DFT results

α-cristobalite SiO2(101) with 4.9 single silanols per nm², Sb atom (in C3H9ClSbSeSi; bonded to Cl and Se, and to O of the surface) of the adsorbed product of the step O-SbCl2* + Se(SiMe3)2 → O-SbCl(Se(SiMe3))* + SiMe3Cl (earlier: SbCl3 binds at O-H and loses Cl as HCl), coverage 0.61 per nm²; r2SCAN ΔSCF on r2SCAN+rVV10 geometries (remark: its lab check passed, but had no case like this; its calibration, in a metal, may not carry over; the product may have lower forms; less sure, as electrons probably drifted into a level that the hole pulls down); BE(Sb 3d5/2) relative to E_vac of the surface prior to adsorption (single-line experimental calibration): 535.97 eV